DFT results

1. α-Al2O3 [R-3c], Zn on Al's site next to interstitial H, charge +2, spin 1, about C1 symmetry, nucleus: H with 1 O at 0.99 Å, part of the defect, 2.93 Å from the atom with the most spin: HSE06 A_iso(¹H) -0.30 MHz, T(¹H) (A∥ = A_iso + 2T) 2.25 MHz, local spin population from Voronoi analysis 0.001 electrons
2. HfZrO4 [Pc], Sr on Hf's site next to interstitial H, polar orthorhombic phase, Hf and Zr in alternate (001) planes, charge 0, spin 1/2, about C1 symmetry, nucleus: H with 1 O at 0.97 Å, 1 Zr at 2.42 Å, 1 Hf at 2.43 Å and 1 Sr at 2.81 Å, part of the defect, 3.95 Å from the atom with the most spin: DD-PBE0 on HSE06 geometries (remark: this charge is never the stable one) A_iso(¹H) -0.04 MHz, T(¹H) (A∥ = A_iso + 2T) 0.92 MHz, local spin population from Voronoi analysis 0.000 electrons